{"formula": "monoclinic Au2AgIn", "sg": "C2/m", "xc": "r2SCAN+rVV10", "remark": "doubtful: it includes the strain energy of another functional's geometry", "enthalpy of formation [eV/atom]": -0.15}
{"formula": "CrPb2", "sg": "P6222", "xc": "AM05", "remark": "not the ground state; doubtful: it includes the strain energy of another functional's geometry", "enthalpy of formation [eV/atom]": 0.61}
{"formula": "WTiZr2S8", "sg": "C2/m", "xc": "DFT-PBEsol", "enthalpy of formation [eV/atom]": -1.25}
{"formula": "hexagonal NaClF2", "sg": "P6_3/mmc", "xc": "DFT-PBEsol", "enthalpy of formation [eV/atom]": -1.65}
{"formula": "cubic CaCdAl4", "sg": "F-43m", "xc": "PET-OMAD-S (machine-learned potential)", "enthalpy of formation [eV/atom]": -0.08}
{"formula": "cubic TiNH", "sg": "F-43m", "xc": "DFT-PBEsol", "enthalpy of formation [eV/atom]": -0.97}
{"formula": "MgY3N", "sg": "Pm-3m", "xc": "WC", "enthalpy of formation [eV/atom]": -0.89}
{"formula": "hexagonal ZrNi2Zn3", "sg": "P6/mmm", "xc": "r2SCAN+rVV10", "enthalpy of formation [eV/atom]": -0.36}
{"formula": "trigonal SrAl2H2", "sg": "P-3m1", "xc": "r2SCAN-L", "enthalpy of formation [eV/atom]": -0.40}
{"formula": "orthorhombic TaW2MoSi8", "sg": "Cmmm", "xc": "DFT-HSE06", "enthalpy of formation [eV/atom]": -0.43}
{"formula": "HfZr2Ti3Nb3Pd3", "sg": "Cmm2", "xc": "optB86b-vdW", "remark": "doubtful: it includes the strain energy of another functional's geometry", "enthalpy of formation [eV/atom]": -0.34}
{"formula": "orthorhombic Ti4PdAu", "sg": "Cmmm", "xc": "RPA@r2SCAN", "enthalpy of formation [eV/atom]": -0.40}